Computed values

Si at the bcc Mo Σ5 (210)[001] symmetric tilt GB (one solute atom per 0.89 nm²) was studied in r2SCAN (remark: this method missed its lab check), where its segregation energy from a substitutional site in bulk Mo (negative if bound) (most stable site) equals -1.40 eV. Within RPBE, P segregant at the Al-terminated Mo(110)/α-Al₂O₃(0001) coincidence interface (one solute atom per 0.77 nm², matched at 11:4 surface cells, rotated by 7.1°, Al2O3 strained by 2.4% and -3.9%) (remark: not checked against measurements; an idealized interface, with no sites tried inside the Al2O3; the cell's two interfaces act on each other across the thin layer) is found to have a segregation energy from a substitutional site in bulk Mo (negative if bound) (most stable site) of -1.23 eV. W at the coincidence boundary between Mo (110) and TiN (001) (one solute atom per 0.84 nm², matched at 12:10 surface cells, rotated by 26.2°, TiN strained by -1.9% and -4.1%) was studied in r2SCAN (remark: not checked against measurements; an idealized interface, with no sites tried inside the TiN), where its segregation energy from a substitutional site in bulk Mo (negative if bound) (most stable site) equals 0.03 eV. S at the coincidence interface of Mo(110) with Ru(0001) (one solute atom per 1.05 nm², matched at 15:16 surface cells, rotated by 24.7°, Ru strained by 3% and 0.9%) was studied in PBEsol (remark: not checked against measurements; an idealized interface, with no sites tried inside the Ru), where its segregation energy from a substitutional site in bulk Mo (negative if bound) (most stable site) equals -1.23 eV. niobium at the coincidence-lattice interface of molybdenum (110) with the tantalum-terminated (0001) face of WC-type TaN (one solute atom per 1.05 nm², matched at 15:14 surface cells, rotated by 0.4°, TaN strained by 1.4% and -0.7%) was studied in RPBE (remark: not checked against measurements; an idealized interface, with no sites tried inside the TaN), where its segregation energy from a substitutional site in bulk Mo (negative if bound) (most stable site) equals 0.04 eV. Within r2SCAN, nickel at the coincidence-lattice interface of molybdenum (110) with the oxygen-terminated (0001) face of α-quartz SiO₂ (most stable interstitial site, one solute atom per 1.19 nm², matched at 17:6 surface cells, rotated by 4.7°, SiO2 strained by -0.9% and -4.3%) (remark: not checked against measurements; an idealized interface, with no sites tried inside the SiO2; the partner has distorted) is found to have a segregation energy from a substitutional site in bulk Mo (negative if bound) of -1.41 eV. interfacial P in the Mo(110)/Si₃N₄(0001) coincidence interface (beta polymorph of Si₃N₄) (substituting for Mo 1.2 Å from the interface plane, one solute atom per 1.05 nm², matched at 15:2 surface cells, rotated by 19.5°, Si3N4 strained by 3.6% and 1.5%) was studied in r2SCAN (remark: not checked against measurements; an idealized interface, with no sites tried inside the Si3N4), where its segregation energy from a substitutional site in bulk Mo (negative if bound) equals -1.15 eV.